Crystal & Symmetry & Theory & r2SCAN resistivity of a square wire of width 8 nm at 300 K [uOhm cm] \\
\hline
Ni1 Sb1 Zn1 & F-43m & r²SCAN & 17.2 \\